crystal  space group  theory  result
BaSr5Au4  C2/m  r2SCAN  resistivity times mean free path along worst axis 36.7 ×10⁻¹⁶ Ω m²
AgS3YYb  C2/m, monoclinic  r2SCAN  mean Bader basin volume (Ag) 19.4 Å³; mean Bader basin volume (Yb) 16.6 Å³; mean Bader basin volume (Y) 14.3 Å³; mean Bader basin volume (S) 26.4 Å³
Cl6K2Po  P2_1/c, monoclinic  r2SCAN+rVV10  electrons per atom (filled shells, K 3p) 6.0; band centre from the valence band top (filled shells, K 3p) -11.52 eV; electrons per atom (filled shells, Po 6p) 2.5; electrons per atom (filled shells, Cl 3p) 5.5; band centre from the valence band top (filled shells, Cl 3p) -1.46 eV
FeHf2Rh  Fm-3m, cubic  r2SCAN  formation energy -0.5 eV per atom
VO2(M1)  P21/c  r2SCAN+U  mean Bader charge (V) 2.24 e; mean Bader charge (O) -1.12 e
Ni6O8Pd  Fm-3m, cubic  r2SCAN+U  calculated band gap 2.1 eV
H8N4NaY  Cc, monoclinic  r2SCAN  mean electron effective mass 0.47 electron masses
Mn3Fe  Immm  r2SCAN  nearest neighbours (Mn–Fe) 2.54 Å